Computed values

gas-phase reaction Co(acac)2 → Co(acac)(CH3) + CH3C(O)CHCO, acac: acetylacetonate | rev-vdW-DF2//PBE0-D3(BJ) (remark: the same calculation in ωB97M-V missed its lab check on main-group barriers; the saddle lies below the separated products; a bond opens before this saddle, over an unknown barrier) | activation enthalpy at 298 K (one step) 209.7 kJ/mol
the gas-phase ligand exchange PtF6 + AlCl3 → PtClF5 + AlCl2F | PW6B95-D3(BJ)//ωB97X-D3(BJ) (remark: not checked against measurements; the saddle lies below the separated products; strong spin-orbit coupling is left out) | activation enthalpy at 298 K (from separated reactants, triplet path) -144.0 kJ/mol
the gas-phase ligand exchange SnCl4 + Al(CH3)3 → Sn(CH3)Cl3 + Al(CH3)2Cl | PBE0-D3(BJ)//ωB97X-D3(BJ) (remark: not checked against measurements) | activation enthalpy at 298 K (from separated reactants, singlet path) -11.3 kJ/mol
gas-phase protolysis Ti(N(CH3)2)4 + N2H4 → Ti(N(CH3)2)3(NH2NH) + HN(CH3)2 | PW6B95-D3(BJ)//ωB97X-D3(BJ) (remark: the same calculation in ωB97M-V missed its lab check on activation energies) | activation enthalpy at 298 K (from separated reactants, singlet path) 30.8 kJ/mol